Formula; Symmetry; Method; Result
C3H15Cl3MnNO3P; P21; r2SCAN+rVV10; "unsigned quadrupole coupling constant (QCC) of Mn 6.70 MHz; highest Mn NQR frequency 1.78 MHz; electric field gradient Vzz at P 2.84 ×10²¹ V/m²; η of the EFG at P 0.92"
natrochalcite-type NaCo2Mo2O10H3; -; r2SCAN+U; "unsigned quadrupole coupling constant (QCC) of Co 100 MHz; highest Co NQR frequency 21.2 MHz; electric field gradient Vzz at Mo -4.20 ×10²¹ V/m²; η of the EFG at Mo 0.42; unsigned quadrupole coupling constant (QCC) of Mo 2.24 MHz; highest Mo NQR frequency 0.650 MHz"
La2PdO4; P4/ncc; r²SCAN; "unsigned quadrupole coupling constant (QCC) of O 5.94 MHz; highest O NQR frequency 1.78 MHz"
CuZn4Ga; I4/mcm; r²SCAN; "unsigned quadrupole coupling constant (QCC) of Zn 7.55 MHz; highest Zn NQR frequency 2.25 MHz; electric field gradient Vzz at Ga -9.08 ×10²¹ V/m²; η of the EFG at Ga 0.00; unsigned quadrupole coupling constant (QCC) of Ga 37.6 MHz; highest Ga NQR frequency 18.8 MHz"